Q: What does r²SCAN give for Ti2As (I4/mmm)?
A: The ΔHf is -0.93 eV/atom.

Q: What does r2SCAN+U give for NiGe(BO3)2 (R-3)?
A: The ΔHf is -2.17 eV/atom.